bare β-Ga2O3(010), surface Ga atom (bonded to 5 O; 1.7 Å below the adsorbate-free surface's top heavy atom) beside reacted SiF4 (split into F3Si (on Ga and O) and F (on Ga)), coverage 0.73 per nm² by r2SCAN ΔSCF on r2SCAN+rVV10 geometries (remark: its lab check passed, but had no case like this; the surface is metastable, as it has a lower form; other products may be lower) → ΔBE(Ga 2p3/2) vs. the substrate peak 0.76 eV, Ga 2p3/2 BE shift from the substrate line (initial-state part only) 0.74 eV, ΔBE_final(Ga 2p3/2) vs. substrate peak 0.02 eV